Calculations on YSc4N5 (C2/m) (-1% biaxial strain in the (001) plane) with r2SCAN yield a largest N–ligand distance in the first coordination shell of 2.368 Å and an out-of-plane strain ε⊥ for the (001) orientation of 0.532 %.